* Sc4InN5 (C2/m), +1.6% biaxial strain in the (001) plane: PBE (remark: doubtful) energy relative to the unstrained cell 6.815 meV/atom
* TaNbO5 (Imma): MACE-MPA-0 (machine-learned potential) volume 14 Å³ per atom
* Mg2GaVP4 (I-4), +1% biaxial strain in the (100) plane: HSE06 calculated band gap 0.7 eV
* W2O5 (Cmmm): rev-vdW-DF2 density 8.148 g/cm³, mean distance to the nearest neighbour 1.916 Å, lattice constant a 3.957 Å, lattice constant b 12.10 Å, lattice constant c 3.810 Å, mean distance from the W site to its 5 nearest neighbours 1.931 Å